Computed values

formula, space group, case, method, remark, result
MgHfSb, P4/nmm, "(001) surface, 22.0 Å film", DFT-PBEsol, -, E_vac − EF 3.80 eV
orthorhombic ordered Sn₀.₂Ge₀.₈Se₀.₃S₀.₃Te₀.₄, "Amm2, No. 38", -, DFT-r2SCAN, doubtful: the cell and its end members may not have kept one structure, "E_mix (ref. SnGe₄Se₃Te₂ and SnGe₄S₃Te₂, both I4mm) 2.787 meV per atom"
monoclinic TiSi₇C₈, "Cm, No. 8", "neutral silicon vacancy defect (site 2 of 7), 32-atom cell, from the pure elements", r²SCAN+D3(BJ), "doubtful: the cell, or its vacuum, may be too small for this result", ΔEf 6.11 eV
TiCuAl, P-6m2, "(11-20) surface, 10.5 Å film", vdW-DF-C09, -, density of electronic states g(E) within roughly 0.2 eV on either side of the Fermi level 0.990 states/eV per atom
rhombohedral Y₂Pd₆B, "R3̄m, No. 166", "(101̄1) face, 9.7 Å film", DFT-HSE06, doubtful, density of electronic states g(E) within roughly 0.2 eV on either side of the Fermi level 0.272 states/eV per atom
RuAl6Si2, P-62m, "(10-10) surface, 11.7 Å film", MS1, -, computed Eg 0.00 eV
N5S5Cl, C2/c, "P substituting for N (site 1 of 3), 1 in 20", HSE06+D3(BJ), -, computed largest spacing between adjacent energy levels near the Fermi level 2.112 eV; computed highest occupied to lowest unoccupied eigenvalue gap 2.112 eV
2H-TaS₂, -, "hafnium at the tantalum position, 4.17% Hf", HSE06+D3(BJ), "doubtful: the cells may differ in a second way, such as a distortion that only some of them made, so their differences needn't come from the stated change", density of electronic states g(E) within roughly 0.4 eV on either side of the Fermi level 0.427 states/eV per atom
tetragonal Nb₆NiCu, "I4/mmm, No. 139", "(100) face, 6.9 Å film", HISS, -, E_vac − EF 4.47 eV
tetragonal Sc₄AgZn₅, "P4/mmm, No. 123", -, HSEsol, -, density of electronic states g(E) within roughly 0.2 eV on either side of the Fermi level 0.435 states/eV per atom
hexagonal GaSe, "P6̄m2, No. 187", "magnesium at the selenium position (site 2 of 2), 1 in 16", rVV10, doubtful, substitution energy E_sub 2.13 eV
hexagonal MgRu₆As₄, "P6̄m2, No. 187", "iron at the ruthenium position (4-fold site), 1 in 18", DFT-r2SCAN, -, density of electronic states g(E) within roughly 0.4 eV on either side of the Fermi level 0.629 states/eV per atom